[PBE+D3(BJ)] 1T-SnS2, +1.6% biaxial strain in the (0001) plane: wavenumber of the lowest-lying optical phonon at the Brillouin zone centre (negative if imaginary) = 194.0 cm^-1, average high-frequency dielectric constant = 8.360; vs measured: unstrained SnS2 (P-3m1): electronic permittivity 5.7 (along c, infrared reflectivity)
[PET-OMAD-S (machine-learned potential)] TeSe3 (P4/mmm): wavenumber of the lowest-lying optical phonon at the Brillouin zone centre (negative if imaginary) = 64.53 cm^-1
[PET-MAD-S 1.6 (machine-learned potential)] Zr2AuCuSi4 (P-4m2): wavenumber of the lowest-lying optical phonon at the Brillouin zone centre (negative if imaginary) = 98.43 cm^-1
[SevenNet-l3i5 (machine-learned potential)] Ca2TiNbO6 (P4/mmm): wavenumber of the lowest-lying optical phonon at the Brillouin zone centre (negative if imaginary) = -92.94 cm^-1
[Stillinger-Weber (force field)] Cd6HgTe7 (R3m): wavenumber of the lowest-lying optical phonon at the Brillouin zone centre (negative if imaginary) = 20.46 cm^-1
[MACE-MPA-0 (machine-learned potential)] Ta2NbCo9 (R3m): wavenumber of the lowest-lying optical phonon at the Brillouin zone centre (negative if imaginary) = 78.50 cm^-1
[PET-OMat-S (machine-learned potential)] Ni3Cu3Sn2 (Pmm2): wavenumber of the lowest-lying optical phonon at the Brillouin zone centre (negative if imaginary) = 93.90 cm^-1
[SevenNet-l3i5 (machine-learned potential)] MnFeNi6 (P4/mmm): wavenumber of the lowest-lying optical phonon at the Brillouin zone centre (negative if imaginary) = 126.6 cm^-1
[MACE-MPA-0 (machine-learned potential)] Ba2HgGa2O6 (R-3m): wavenumber of the lowest-lying optical phonon at the Brillouin zone centre (negative if imaginary) = -132.9 cm^-1
[PET-OMat-S+D3(BJ) (machine-learned potential)] PbZnI4 (P3m1): wavenumber of the lowest-lying optical phonon at the Brillouin zone centre (negative if imaginary) = 15.56 cm^-1
[PBE] rock-salt NaF (Fm-3m), +2% biaxial strain in the (111) plane, other dimensions held: wavenumber of the lowest-lying optical phonon at the Brillouin zone centre (negative if imaginary) = 204.8 cm^-1, average high-frequency dielectric constant = 1.843, long-wavelength index of refraction (isotropic average) = 1.358, birefringence (ne − no) = 0.000; vs measured: unstrained NaF (Fm-3m): electronic permittivity 1.7 (square of refractive index), refractive index 1.32
[PBEsol] SnTeO4 (Cmmm) (remark: doubtful): wavenumber of the lowest-lying optical phonon at the Brillouin zone centre (negative if imaginary) = -54.22 cm^-1
[PET-MAD-S 1.6 (machine-learned potential)] PdPtCo2O4 (P2/m): wavenumber of the lowest-lying optical phonon at the Brillouin zone centre (negative if imaginary) = 118.7 cm^-1
[PBE] Sn2HgSeTe2 (P3m1): wavenumber of the lowest-lying optical phonon at the Brillouin zone centre (negative if imaginary) = 37.99 cm^-1
[PET-OMat-S (machine-learned potential)] InCuNiSn (Pmm2): wavenumber of the lowest-lying optical phonon at the Brillouin zone centre (negative if imaginary) = 34.98 cm^-1
[PBEsol] SnSrTi2O6 (P4mm): wavenumber of the lowest-lying optical phonon at the Brillouin zone centre (negative if imaginary) = -100.4 cm^-1, average high-frequency dielectric constant = 6.830, long-wavelength index of refraction (isotropic average) = 2.614, birefringence (ne − no) = -0.188
[PBEsol] In2GaPSb2 (I-4m2), +2% uniaxial strain along [001]: wavenumber of the lowest-lying optical phonon at the Brillouin zone centre (negative if imaginary) = 43.02 cm^-1
[PET-MAD-S 1.6 (machine-learned potential)] TaW2Ti (Pmmm): wavenumber of the lowest-lying optical phonon at the Brillouin zone centre (negative if imaginary) = 113.5 cm^-1
[PBE] cubic Ag2O (Pn-3m), +1.5% uniaxial strain along [110]: wavenumber of the lowest-lying optical phonon at the Brillouin zone centre (negative if imaginary) = 37.57 cm^-1
[PBE+D3(BJ)] 2H-WSSe (P63mc): wavenumber of the lowest-lying optical phonon at the Brillouin zone centre (negative if imaginary) = 28.58 cm^-1, average high-frequency dielectric constant = 12.45, long-wavelength index of refraction (isotropic average) = 3.528
[PET-OMAD-S (machine-learned potential)] GeSi11 (Pmm2): wavenumber of the lowest-lying optical phonon at the Brillouin zone centre (negative if imaginary) = 84.84 cm^-1
[PET-OMat-S (machine-learned potential)] Sn2Si2CGe3 (R3m): wavenumber of the lowest-lying optical phonon at the Brillouin zone centre (negative if imaginary) = 35.40 cm^-1
[PBEsol] CsRbAgInI6 (F-43m): wavenumber of the lowest-lying optical phonon at the Brillouin zone centre (negative if imaginary) = -32.81 cm^-1
[PET-MAD-S 1.6 (machine-learned potential)] SrMgF4 (Pmn21): wavenumber of the lowest-lying optical phonon at the Brillouin zone centre (negative if imaginary) = -145.1 cm^-1